compound & symmetry & system & functional & remark & binding energy (positive if they attract) [eV] \\
\hline
NiSi & Pnma & substitutional-interstitial As-H pair (As on the Si site), MnP type structure, 96-site supercell, 2.61 Å apart, sharing 2 host neighbours, H beside 3 Ni and 2 Si & RPBE on rescaled r²SCAN geometries & not checked against measurements & -0.034 \\